crystal  space group  case  theory  remark  result
cobalt aluminide (CoAl)  Pm$\bar{3}$m, No. 221  substrate-free layer, 0.73 nm thick, parallel to the (111) plane, conduction along [10$\bar{1}$] at 300 K, decomposed by atomic-sphere projection, 9 layers of atoms, each face ending in aluminum  DFT (PBEsol)  -  layer-resolved ballistic conductance fraction (layer 5 from the top, Al plane) 0.8 %
titanium disilicide (TiSi$_2$)  Fddd, No. 70  substrate-free layer, 1.24 nm thick, parallel to the (111) plane, a < b < c setting, 20 atomic layers, Si-terminated on both faces with the cut 0.28 Å above the next Si layer, ordered N adlayer of 4.4 atoms/nm² on the top face, 300 K, current along [1$\bar{1}$0], projected onto atomic spheres  DFT (r2SCAN)  -  layer-resolved ballistic conductance fraction (layer 12 from the top, Si plane) 1.3 %; layer-resolved ballistic conductance fraction (layer 13 from the top, Si plane) 1.4 %; layer-resolved ballistic conductance fraction (layer 14 from the top, Si plane) 1.1 %; layer-resolved ballistic conductance fraction (layer 15 from the top, Si plane) 1.3 %; layer-resolved ballistic conductance fraction (layer 16 from the top, Ti plane) 14.3 %; layer-resolved ballistic conductance fraction (layer 17 from the top, Ti plane) 12.7 %
titanium nitride (TiN)  Fm$\bar{3}$m, No. 225  freestanding [110]-oriented nanowire, 1.58 nm in diameter,, 62 atoms/cell, cell formula Ti$_{31}$N$_{31}$, 300 K, I ∥ wire axis, site-projected within atomic spheres  DFT (r2SCAN)  magnetic here, unlike the bulk, perhaps spuriously  ballistic conductance fraction at undercoordinated sites 45.0 %
purple plague (AuAl$_2$)  Fm$\bar{3}$m, No. 225  substrate-free layer, 0.64 nm thick, parallel to the (110) plane, 3-layer slab at 300 K, current in the [1$\bar{1}$0] direction, from site projections within atomic spheres  DFT (r2SCAN)  -  ballistic conductance projected onto layer 1 from the top (Al + Au), normalized to the total 35.9 %; ballistic conductance projected onto layer 2 from the top (Al + Au), normalized to the total 28.2 %
zirconium disilicide (ZrSi$_2$)  Cmcm, No. 63  substrate-free layer, 1.91 nm thick, parallel to the (110) plane, 32-layer slab, Si-terminated on both sides, outermost Si–Si interlayer spacing 0.37 Å before relaxation, transport along [001] at 300 K, projected onto atomic spheres  DFT (r2SCAN)  -  layer-resolved ballistic conductance fraction (layer 13 from the top, Si plane) 1.0 %; layer-resolved ballistic conductance fraction (layer 14 from the top, Si plane) 1.1 %; layer-resolved ballistic conductance fraction (layer 15 from the top, Si plane) 1.0 %; layer-resolved ballistic conductance fraction (layer 16 from the top, Zr plane) 5.5 %
copper dialuminide (CuAl$_2$)  I4/mcm, No. 140  substrate-free layer, 1.1 nm thick, parallel to the (100) plane, ordered hydrogen adsorption at 3.5 atoms/nm² on the upper face of a slab of 11 atomic planes, each side ending in Al initially 1.09 Å from the Al plane beneath, conduction along [001] at 300 K, decomposed by atomic-sphere weights  DFT (r2SCAN)  partly reconstructed from the ideal cut  layer-resolved ballistic conductance fraction (layer 6 from the top, Cu plane) 16.2 %; layer-resolved ballistic conductance fraction (layer 7 from the top, Al plane) 6.5 %; layer-resolved ballistic conductance fraction (layer 8 from the top, Al plane) 6.5 %; layer-resolved ballistic conductance fraction (layer 9 from the top, Cu plane) 17.1 %; layer-resolved ballistic conductance fraction (layer 10 from the top, Al plane) 7.4 %; layer-resolved ballistic conductance fraction (layer 11 from the top, Al plane) 6.9 %
triniobium aluminide (Nb$_3$Al)  Pm$\bar{3}$n, No. 223  freestanding [110]-oriented nanowire, 0.86 nm in diameter,, 24 atoms/cell, cell formula Al$_6$Nb$_{18}$, 300 K, I ∥ wire axis, site-projected within atomic spheres  DFT (r2SCAN)  magnetic here, unlike the bulk, perhaps spuriously; functionals differ widely on its moments  ballistic conductance fraction at undercoordinated sites 93.0 %
tantalum arsenide (TaAs)  I4$_1$md, No. 109  substrate-free layer, 4.1 nm thick, parallel to the (001) plane, 28-atomic-layer slab with different top and bottom surfaces, top terminated by Ta, at 300 K, in-plane transport along the better-conducting <100> direction, site-projected within atomic spheres  DFT (r2SCAN)  the relaxation wasn't fully converged; magnetic here, unlike the bulk, perhaps spuriously; its moments are unsure  layer-resolved ballistic conductance fraction (layer 25 from the top, Ta plane) 5.4 %; layer-resolved ballistic conductance fraction (layer 26 from the top, As plane) 1.5 %; layer-resolved ballistic conductance fraction (layer 27 from the top, Ta plane) 6.2 %; layer-resolved ballistic conductance fraction (layer 28 from the top, As plane) 7.7 %